harmonic transition-state theory on optB88-vdW//rev-vdW-DF2 gives the elementary step CH$_{3}$CH$_{2}$CH* → CH$_{3}$CH$_{2}$C* + H* on the Al/Cu-terminated η2-CuAl(001) surface, with cell axes ordered b < c < a (remark: the same calculation in rev-vdW-DF2 missed its lab check on barriers) a log10(k$_{1}$/s⁻¹), forward step, T = 200 °C of -4.0, a log10(k$_{1}$/s⁻¹), forward step, T = 300 °C of -0.9, a log10(k$_{1}$/s⁻¹), forward step, T = 400 °C of 1.2 and a base-10 logarithm of the per-site reverse rate constant in s⁻¹ at 300 °C and unit coverages of 2.8. r2SCAN+rVV10 predicts that the NbOI$_{2}$-type HfOCl$_{2}$ monolayer (initialized with a polar distortion and relaxed) (remark: not checked against measurements; it has no polar well; another form is lower than the polar one) has a d_Hf–O for Hf with CN = 6 of 1.96 Å and a d_Hf–Cl for Hf with CN = 6 of 2.54 Å. LAK on r2SCAN geometries predicts that an In atom (with a share of the trapped electrons; neighbours O at 2.13, 2.17, 2.24 and 2.40 Å; nearest metal Ga at 2.99 Å; 4.08 Å from the defect) at interstitial H (charge -1; as a hydroxyl; nearest metals In at 2.4 Å, In at 2.5 Å, In at 2.5 Å, In at 2.9 Å and Ga at 3.2 Å) in amorphous InGaO_x (In/Ga = 2/1) (remark: such values missed their lab check, which had only other elements; a learned potential made the glass; it may ionize in a larger cell; metals trap two of the electrons, and in HSE06 such forms are almost never as stable as charge +1; includes a lasting rearrangement of the glass) has a ¹¹⁵In NQCC (C_Q) of -259 MHz and a quadrupolar asymmetry parameter η$_{Q}$ of 0.68. PBE0-D3(BJ)/SMD//B3LYP-D4 gives the aqueous cleavage of the Sn-O bond of Sn(OH)3-OSn(OH)3 (a cluster model of SnO2) by H2O2 (keeping its O-O bond) (3 further explicit waters, etchant at 1 mol/L, an alternative to the lowest path found, a path on which the metal first binds the new group) (remark: this method missed its lab check; rough, as a constrained structure stands in for a saddle; the metal has fewer neighbors than in many solids, so may react far more easily than its film; the metal may hold too few waters; ωB97M-V's barriers on metals are below measured ones; forms with a further bridge, which can be much lower, were left out) a Gibbs free energy barrier at 25 °C (largest rise from the reactants or any preceding minimum) of 44.4 kJ/mol.